Computed values

InGaZnO₄ in the amorphous state, O atom (bonded to 2 In, 1 Ga and 1 Zn; 2.71 Å from the defect) at an O vacancy holding one H (charge +1; as H on metal; the missing O was bonded to 1 In and 2 Zn; nearest metals Zn at 2.0 Å, In at 2.1 Å, Zn at 2.3 Å, Ga at 2.8 Å and Ga at 3.0 Å) / LAK on r²SCAN geometries (remark: such values missed their lab check; a learned potential made the glass) / C_Q(¹⁷O) 2.33 MHz